the sodium tantalum bismuth oxide Na2TaBiO6 in R3, No. 146 (biaxial ε∥ = -0.8%, (10-10) plane) was studied in PBEsol, where its average volume per atom equals 12.3 Å³ per atom.
Within HSE06, Sr2NbO4 in I4/mmm is found to have an average volume per atom of 14.5 Å³ per atom.
the zirconium titanium platinum silicide ZrTiPt2Si2 in P-4m2, No. 115 (biaxial ε∥ = -1.6%, (100) plane) was studied in PBEsol, where its average volume per atom equals 17.3 Å³ per atom.
Sr2Ir2Zn3Cd intermetallic in Pm, No. 6 was studied in HSE06, where its average volume per atom equals 23.7 Å³ per atom.